We ran hybrid DFT (HSE06) on Ruddlesden-Popper Rb₃Cd₂Cl₇ and found that its theoretical E_g^dir is 4.383 eV.
We ran hybrid DFT (HSE06) on SnSiO4 (Cmmm) (+2% uniaxial strain along [001]) and found that its theoretical E_g^dir is 4.005 eV.
As measured, unstrained ZnS (2H, P63mc) has a band gap of 3.91 eV (2 K, gap at Gamma). We ran hybrid DFT (HSE06) on wurtzite ZnS (under +2.25% shear between [11̄00] and [0001]) and found that its theoretical E_g^dir is 3.322 eV, its ΔE vs. the undeformed cell is 0.909 meV atom⁻¹ and its shearing stress (τ) is 0.651 GPa.
We ran HSE12s on TaRu₂In (No. 225) (remark: doubtful) and found that its theoretical E_g^dir is 0.618 eV.
We ran hybrid DFT (HSE06) on LiTiRhSn (No. 216) and found that its theoretical E_g^dir is 2.096 eV.
We ran HISS on In₅GaAs₂Sb₄ (No. 5) (under biaxial strain of +1.5% in the (001) plane) and found that its theoretical E_g^dir is 0.344 eV, its ΔE vs. the undeformed cell is 5.238 meV atom⁻¹ and its ⟨σ_∥⟩ (tension positive) is 1.648 GPa.
When Mg₅ZnO₆ (No. 187) (under biaxial strain of -1% in the (112̄0) plane) is calculated with hybrid DFT (HSE06), the theoretical E_g^dir is 4.713 eV.
In the lab, unstrained GaN (sphalerite, F-43m) shows a band gap of 3.27 eV. We ran WC on zinc blende GaN (+2.25% [111] uniaxial strain, lateral dimensions fixed) and found that its theoretical E_g^dir is 1.456 eV.
In the lab, Al0.2Ga0.8Sb (alloy, F-43m) shows a band gap of 0.94 eV (300 K, cast ingot, p-type 8.6e17 to 2.8e18 cm-3, optical). We ran DD-r2SCANH on Ga₄AlSb₅ (No. 119) and found that its theoretical E_g^dir is 0.905 eV.
When AgIn₄AlTe₈ (No. 111) is calculated with hybrid DFT (HSE06), the theoretical E_g^dir is 1.218 eV.
When ZrSSe (P3m1) (+1% biaxial strain in the (0001) plane) is calculated with HSE12s, the theoretical E_g^dir is 2.094 eV.
When zircon-type HfSiO₄ (under +1.5% shear between [110] and [001]) is calculated with AM05, the theoretical E_g^dir is 5.846 eV.
We ran hybrid DFT (HSE06) on Si5GeSn4 (R3m) (at 1 GPa) (remark: doubtful) and found that its theoretical E_g^dir is 0.277 eV.
When Zr3Pt4As4 (I-42m) is calculated with DFT (r2SCAN), the theoretical E_g^dir is 0.589 eV.
We ran WC on CsRbSn₂O₃ (No. 166) ((101̄0) plane strained biaxially by -2.4%, remaining dimensions unchanged) and found that its theoretical E_g^dir is 0.959 eV.
When BSi₂As (No. 122) (under biaxial strain of -0.75% in the (001) plane) is calculated with hybrid DFT (HSE06), the theoretical E_g^dir is 0.645 eV, the ΔE vs. the undeformed cell is 1.405 meV atom⁻¹ and the ⟨σ_∥⟩ (tension positive) is -1.855 GPa.